DFT results

Crystal & Space group & Case & Method & Net moment [μB/atom] & experimental value \\
\hline
chromium molybdenum nitride CrMoN$_2$ & No. 123 & - & LDA & 0.48 & - \\
ZnMnAgAsTe$_4$ & No. 82 & in the AgLiMnAsTe$_4$ lattice & HSE06 & 0.62 & - \\
Hf-Nb-Fe compound Hf$_3$NbFe$_4$ & No. 123 & - & PBEsol & 0.13 & - \\
FeSbO$_4$ & No. 109 & antiferromagnetic order between adjacent (001) planes & HSEsol & 0.00 & - \\
BaGd2Se3 & C2/m & +0.8% biaxial strain in the (100) plane & PBEsol & 0.00 & - \\
vanadium oxide V$_9$O$_{17}$ & No. 2 & +0.75% (001) biaxial strain & r2SCAN & 0.42 & - \\
calcium scandium iron selenide CaSc$_2$FeSe$_6$ & No. 148 & - & WC & 0.36 & - \\
SrCaFe2O4 & I4/mmm & - & HSE06 & 1.00 & - \\
copper manganese indium telluride CuMn$_2$InTe$_4$ & No. 121 & - & HSE06 & 0.00 & - \\
Mn-Fe-Pt compound Mn$_5$Fe$_2$Pt$_3$ & No. 123 & - & LDA (VWN) & 1.79 & - \\
NpCuPO & P4/nmm & - & r2SCAN & 0.76 & - \\
tin chromium sulfide Sn$_2$Cr$_3$S$_8$ & No. 12 & - & r2SCAN & 0.63 & - \\
UCo2Si2 & P4/nmm & - & PBEsol & 0.07 & - \\
barium chromium fluoride BaCrF$_6$ & No. 166 & magnetic ordering: ferromagnetic & r2SCAN & 0.25 & - \\
silver manganese vanadium selenide Ag$_3$Mn$_3$VSe$_8$ & No. 166 & - & PBEsol & 0.87 & - \\
LaMnSi & P4/nmm & - & LDA & 0.60 & saturation moment per atom 0.08 μB (PbFCl type) \\